formula  space group  case  functional  remark  result
BaCaCd$_2$Ag$_2$  P-3m1  -  r2SCAN+SOC  -  volume 28 Å³ per atom
KCaP  P4/nmm  -  DFT-PBEsol  without LO-TO splitting  top zone-centre optical mode 267 cm⁻¹
Sr$_2$O$_5$I  C2  -  SevenNet-0 (machine-learned potential)  -  incompressibility 59 GPa
MgHf$_2$Zr  P4mm  -  DFT-PBEsol  -  enthalpy of formation 0.0 eV atom⁻¹
InAlO$_3$  R3m  -  PET-OMAD-S (machine-learned potential)  without LO-TO splitting  top zone-centre optical mode 640 cm⁻¹
MgHgS2  R-3m  -  PET-OMat-S+D3(BJ) (machine-learned potential)  without LO-TO splitting  top zone-centre optical mode 373 cm⁻¹
ScAlO3  P21/m  -3% biaxial strain in the (100) plane  TASK  -  computed E$_g$ (direct) 6.305 eV
InB$_2$As$_3$  Imm2  -  PET-OMAD-S (machine-learned potential)  -  volume 17 Å³ per atom
FePdP  P4/nmm  -  DFT-PBEsol  -  enthalpy of formation -0.6 eV atom⁻¹
CaGa$_2$Se$_4$ (calcium selenogallate)  I422  -  PET-OMAD-S (machine-learned potential)  -  elastic constant C$_{44}$ 23.75 GPa; VRH Poisson's ratio 0.249; longitudinal wave speed c$_L$ in a polycrystal 3.663 km s⁻¹; transverse elastic wave velocity in the polycrystal 2.116 km s⁻¹; Debye temperature from elastic constants 241.7 K
NiAu  P4/nmm  under 4 GPa pressure  PET-OMat-S (machine-learned potential)  without LO-TO splitting  top zone-centre optical mode 243 cm⁻¹
Sn3ZnO4  Amm2  -3% biaxial strain in the (001) plane  r2SCAN0  -  computed E$_g$ (direct) 3.538 eV
2H-gold  -  +0.5% uniaxial deformation along [11-20]  DFT-HSE06  doubtful: the k-mesh, or the interpolation on it, may be too coarse; without LO-TO splitting  top zone-centre optical mode 140 cm⁻¹
Ca4MnFeN4  Cm  -  DFT-HSE06  not the ground state; doubtful  formation energy referenced to the C2/m phases of Ca$_2$FeN$_2$ and Ca$_2$MnN$_2$ -21.85 meV atom⁻¹
Ta$_5$TiN$_6$  Imm2  -  DFT-HSE06  -  density of states N(E) averaged over approximately E$_F$ ± 0.4 eV 0.104 states/eV per atom
W$_2$Nb$_3$C$_5$  P-6m2  lattice fixed to that of W$_2$Mo$_3$C$_5$  DFT-HSE06  -  computed E$_{gap}$ 0.0 eV
Sr$_2$Bi$_2$O$_7$  Imma  -2.4% uniaxial deformation along [001]  DFT-r2SCAN  -  lowest optical phonon frequency at Γ (imaginary shown as negative) 50.82 cm⁻¹
Mg$_2$TiCd  P4/mmm  -  MACE-MPA-0 (machine-learned potential)  not the ground state; without LO-TO splitting  top zone-centre optical mode 260 cm⁻¹
CaMg$_2$Te$_3$  P-3m1  -  DFT-r2SCAN  -  volume 28 Å³ per atom
Cs$_2$KInBr$_4$  P2/m  under 1.5 GPa pressure  DFT-r2SCAN  without LO-TO splitting  top zone-centre optical mode 133 cm⁻¹
MgGa$_2$Si$_2$  I4/mmm  lattice fixed to that of MgGa$_2$Al$_2$  DFT-r2SCAN  -  density of states N(E) averaged over approximately E$_F$ ± 0.2 eV 0.406 states/eV per atom
HfPdAgAl  F-43m  -  DFT-HSE06  -  lowest optical phonon frequency at Γ (imaginary shown as negative) 97.76 cm⁻¹
Rb$_2$Ga$_2$SiGe  P-6m2  +2% (0001) biaxial strain  MACE-MPA-0 (machine-learned potential)  -  volume 31 Å³ per atom
BaLaAgS3  Cmcm  -1.5% uniaxial strain along [001]  MACE-MPA-0 (machine-learned potential)  -  volume 26 Å³ per atom